DFT results

hexagonal Cu<sub>3</sub>IrRh<sub>3</sub> in P6<sub>3</sub>/m, neutral Ir monovacancy, 28-atom host supercell
functional: DFT (r2SCAN)
D(E) averaged from about 0.4 eV below to about 0.4 eV above E<sub>F</sub>: 1.020 states/eV per atom

tetragonal Co<sub>2</sub>Si<sub>2</sub>Zr in I4/mmm
functional: TM
D(E) averaged from about 0.4 eV below to about 0.4 eV above E<sub>F</sub>: 0.537 states/eV per atom